DFT results

Calculations on SrSnF<sub>6</sub> [R-3m, #166] with SevenNet-0 (machine-learned potential) yield a formation energy per atom of -3.00 eV atom⁻¹. With DFT-r2SCAN, we obtain for Mg<sub>2</sub>Cd<sub>4</sub>S<sub>5</sub>Se [Pmm2, #25] a formation energy per atom of -1.02 eV atom⁻¹. With DFT (LDA), we obtain for WMoCrC<sub>3</sub> [P-6, #174] (remark: doubtful: it includes the strain energy of another functional's geometry) a formation energy per atom of -0.13 eV atom⁻¹. With PBEsol+D3(BJ), we obtain for BeCu<sub>2</sub>GeSe<sub>4</sub> [I-4, #82] (remark: doubtful: it includes the strain energy of another functional's geometry) a formation energy per atom of -0.30 eV atom⁻¹. Calculations on Cs<sub>3</sub>TeO<sub>4</sub>H [P-43m, #215] with DFT-PBEsol yield a formation energy per atom of -1.16 eV atom⁻¹. Calculations on Ga<sub>4</sub>AsBi<sub>3</sub> [P-43m, #215] with PBEsol+D3 (remark: doubtful: it includes the strain energy of another functional's geometry) yield a formation energy per atom of -0.01 eV atom⁻¹. Calculations on Hg<sub>7</sub>S<sub>2</sub>Se<sub>2</sub>Te<sub>3</sub> [R3m, #160] with DFT (LDA) (remark: doubtful: it includes the strain energy of another functional's geometry) yield a formation energy per atom of -0.15 eV atom⁻¹. Calculations on InB4N3P2 [Imm2] with DFT-PBEsol yield a formation energy per atom of 0.00 eV atom⁻¹. Calculations on hafnium monosulfide [I4<sub>1</sub>md, #109] with MS1 yield a formation energy per atom of -1.49 eV atom⁻¹. Calculations on Rh<sub>2</sub>Bi<sub>2</sub>SeS [P2<sub>1</sub>, #4] with DFT-r2SCAN yield a formation energy per atom of -0.48 eV atom⁻¹. With DFT-r2SCAN, we obtain for Al<sub>6</sub>NP<sub>2</sub>As<sub>3</sub> [P3m1, #156] a formation energy per atom of -0.61 eV atom⁻¹. With PET-MAD-S 1.6 (machine-learned potential), we obtain for PtAu [P4/nmm, #129] a formation energy per atom of 0.02 eV atom⁻¹. With AM05, we obtain for Ga4AlSb3As2 [Imm2] a formation energy per atom of -0.18 eV atom⁻¹. Calculations on CaTaIr [P4/nmm, #129] with SOGGA11 yield a formation energy per atom of -0.58 eV atom⁻¹. With WC, we obtain for CsInZrF<sub>6</sub> [C2, #5] (remark: doubtful: it includes the strain energy of another functional's geometry) a formation energy per atom of -3.10 eV atom⁻¹. Calculations on In<sub>2</sub>S<sub>2</sub>Te [I4<sub>1</sub>md, #109] with PET-OMAD-S (machine-learned potential) yield a formation energy per atom of -0.45 eV atom⁻¹. Calculations on BeHgGe<sub>2</sub>As<sub>4</sub> [I-42m, #121] with r2SCAN+SOC (remark: doubtful: it includes the strain energy of another functional's geometry) yield a formation energy per atom of -0.10 eV atom⁻¹. Calculations on HfMoWO₈ [P3m1] with r2SCAN+D3(BJ) yield a formation energy per atom of -2.61 eV atom⁻¹. Calculations on niobium digermanide [I4/mmm, #139] with DFT-HSE06 yield a formation energy per atom of -0.32 eV atom⁻¹. As measured, NbGe2 (P6222) has a formation enthalpy of -20.8 kcal/mol (298 K). With r2SCAN+SOC, we obtain for W<sub>6</sub>PtGa [Pm-3, #200] a formation energy per atom of 0.03 eV atom⁻¹. With optPBE-vdW, we obtain for BeGeSb<sub>2</sub> [I-42d, #122] a formation energy per atom of 0.03 eV atom⁻¹. Calculations on Sc<sub>2</sub>Ti<sub>4</sub>O<sub>11</sub> [C2/m, #12] with AM05 (remark: doubtful: it includes the strain energy of another functional's geometry) yield a formation energy per atom of -3.21 eV atom⁻¹. Calculations on PbSbO<sub>2</sub>Br [P2<sub>1</sub>/m, #11] with SevenNet-0+D3(BJ) (machine-learned potential) yield a formation energy per atom of -1.34 eV atom⁻¹. With DFT-r2SCAN, we obtain for Zr<sub>8</sub>SiGe<sub>3</sub> [P422, #89] a formation energy per atom of -0.82 eV atom⁻¹.